DFT results

1. a-InGaZnO4 at a low density of 5.24 g/cm³, hydroxyl's O at interstitial H (charge +1): LAK on r²SCAN geometries (remark: such values missed their lab check; a learned potential made the glass; some sites aren't minima in HSE06; some sites include a lasting rearrangement of the glass) unsigned ¹⁷O QCC (C_Q), avg. of 36 sites 6.42 MHz, lowest absolute value of C_Q(¹⁷O) across 36 sites 5.11 MHz, maximum magnitude of the ¹⁷O quadrupolar coupling constant C_Q over 36 sites 7.34 MHz, 1σ spread in the magnitude of C_Q(¹⁷O) across 36 sites 0.59 MHz